DFT results

With DFT (PBEsol), we obtain for SiC in #216 (stretched along [211], otherwise unconstrained) (remark: the same calculation in r2SCAN missed its lab check) a tensile σ_ideal (first true-stress peak) of 50.7 GPa.
With RPBE, we obtain for an ordered alloy with Ca substituting for 1 of 16 Cu atoms in Cu in #225 (Cu15Ca, no net charge, symmetry Im-3m, stretched along [110], other stresses zero) (remark: not checked against measurements; earlier instabilities weren't tested) a tensile σ_ideal (first true-stress peak) of 2.50 GPa, an engineering tensile strain at peak stress of 6.2 % and a Δσ_ideal/σ_ideal(pure host) of -43.6 %.